Simulation summary

Formula & Case & Method & Remark & Harmonic wavenumber (intensity-weighted mean) [cm-1] \\
\hline
alpha-cristobalite SiO₂ (101) surface carrying 4.9 × 10¹⁴ single silanols/cm² & band of the umbrella of CH3 bonded to Si (3 modes per cell) at the reacting site before the step O-SiMe3* + SiH2(NEt2)2 → O-SiH2(NEt2)* + SiMe3(NEt2) (earlier: SiMe3(NMe2) binds at O-H and loses NMe2 as HNMe2), cell area 1.6 nm² & rev-vdW-DF2 & such values missed their lab check in r2SCAN+rVV10 & 1243 \\